Calculated properties

- KNa3Au2Sb2 (Pm): r2SCAN+rVV10 distance to the convex hull 18 meV atom⁻¹, cohesive energy 2.70 eV atom⁻¹, mass per unit volume 5.69 g/cm³, formation energy E_f calculated with spin–orbit coupling (SOC) -0.504 eV atom⁻¹
- monoclinic Am2Cl8Rb (C2/m): r2SCAN+rVV10 bare plasma frequency ωpl 0.55 eV, √⟨v_F²⟩ 0.71 ×10⁵ m/s, product of electrical resistivity ρ and carrier mean free path λ 125 ×10⁻¹⁶ Ω m², min. plasma freq. 0.48 eV, largest principal plasma frequency 0.66 eV, resistivity scaling figure of merit ρλ for the best axis 92.3 ×10⁻¹⁶ Ω m²
- TeSeO (P21/m): r2SCAN+rVV10 conduction-band effective mass 0.26 m_0
- Ta4GaC2P (P-6m2): r2SCAN meta-GGA shear modulus G 133 GPa, Young's modulus 333 GPa, ν 0.25, mass per unit volume 12.7 g/cm³, bulk modulus of elasticity 222 GPa, universal elastic anisotropy index 0.53
- SrCo2O4 (Pmmn): r2SCAN+U ratio of bulk to shear moduli (K/G) 2.19, longitudinal speed of sound 6.72 km s⁻¹, vt 3.58 km s⁻¹, Debye velocity 4.00 km s⁻¹, ΘD 527 K, κL,min 1.5 W m-1 K-1
- monoclinic Li3Np2S6Ti (C2/m): r2SCAN meta-GGA calculated lowest direct bandgap 0.34 eV, calculated band gap including spin-orbit coupling 0.06 eV
- monoclinic CaCuSr (C2/m): r2SCAN meta-GGA C44 15.3 GPa, C55 12.5 GPa, C66 13.7 GPa, C15 -1.9 GPa, C25 0.2 GPa, C35 8.0 GPa
- Ca3Au8Al3 (C2/m): r2SCAN meta-GGA K0 78 GPa
- Fe7Ni (I4/mmm): r2SCAN meta-GGA site-projected magnetic moment of Ni 1.08 μB
- tetragonal Li2NaSe4V (I-42m): HSE06 hybrid DFT calculated band-gap energy 1.90 eV
- V4As2N (Pbam): r2SCAN meta-GGA g(EF) 0.63 per eV per atom
- trigonal CaNpO6Zr (P-31c): r2SCAN+U mean net atomic charge of Ca from Bader analysis 1.68 e, mean net atomic charge of Np from Bader analysis 2.81 e, mean net atomic charge of Zr from Bader analysis 2.64 e, mean net atomic charge of O from Bader analysis -1.19 e